{"formula": "β-Si3N4", "sg": "P63/m", "xc": "DFT (LDA)", "E − E(P31c) [meV atom⁻¹]": -2.45}
{"formula": "Sn3N4 (tin nitride)", "sg": "No. 220", "xc": "RPBE", "remark": "doubtful: it includes the strain energy of another functional's geometry", "E − E(P31c) [meV atom⁻¹]": 38.47}
{"formula": "phenacite-type germanium nitride", "xc": "PET-OMat-S (machine-learned potential)", "E − E(P31c) [meV atom⁻¹]": 4.60}